Calculated properties

GaMnGe (111) in P4/nmm | DFT-r2SCAN | specific surface energy 0.93 J/m2
PtNiSi2 (11-1) in P2_1/m, NM calculation | DFT-r2SCAN | specific surface energy 1.45 J/m2
Ir3Ti4 (010) in P-1 | DFT-r2SCAN | specific surface energy 2.05 J/m2
Cd2PdLa (113) in Cmcm | r²SCAN+rVV10 | specific surface energy 1.25 J/m2
chalcopyrite SnBeP2 (211) | r²SCAN+rVV10 (remark: may be polar) | specific surface energy 1.22 J/m2
Ga5Fe6 (31-1) in C2/m | DFT-r2SCAN | specific surface energy 1.74 J/m2
AgCu2PSe4 in I-42m, (102) surface | DFT-r2SCAN | specific surface energy 0.36 J/m2
PrPd2Ga in Pnma, (001) surface | DFT-r2SCAN | specific surface energy 1.24 J/m2
GdPt3 in Pm-3m, (221) surface | DFT-r2SCAN | specific surface energy 1.77 J/m2
FeMnSi2 (011) in P2_1 | DFT-r2SCAN | specific surface energy 1.83 J/m2
NbI3Cl (110) in C2/m | r²SCAN+rVV10 | specific surface energy 0.15 J/m2
Sc4ZnAl3 in R-3m, (11-26) surface | DFT-r2SCAN (remark: perhaps lowered by a distortion) | specific surface energy 1.58 J/m2
Zr2Sc3N4 (101) in C2/m | DFT-r2SCAN | specific surface energy 1.59 J/m2
HgCu2GeSe3S (001) in Cm | DFT-r2SCAN | specific surface energy 0.32 J/m2
Tl2Pd (110) in I4/mcm | DFT-r2SCAN | specific surface energy 0.50 J/m2
AsSe2 in C2, (11-2) surface | r²SCAN+rVV10 | specific surface energy 0.37 J/m2
Li2SiOS2 (310) in Cmc2_1 | r²SCAN+rVV10 | specific surface energy 0.39 J/m2
TiSBr (013) in Pmmn | r²SCAN+rVV10 | specific surface energy 0.27 J/m2
WSeCl3 (20-1) in C2/m | DFT-r2SCAN | specific surface energy 0.04 J/m2
ZnCu2SiTeS3 (230) in Pmn2_1 | DFT-r2SCAN (remark: perhaps lowered by a distortion) | specific surface energy 0.34 J/m2
SnBa5I5 (10-2) in C2/m | DFT-r2SCAN | specific surface energy 0.26 J/m2
ZnCuKTe2 (102) in I-4m2 | r²SCAN+rVV10 | specific surface energy 0.35 J/m2
α-manganese orthogermanate (100) | r²SCAN+U | specific surface energy 0.81 J/m2
ZnMg2Se2S (010) in Cmc2_1 | DFT-r2SCAN | specific surface energy 0.49 J/m2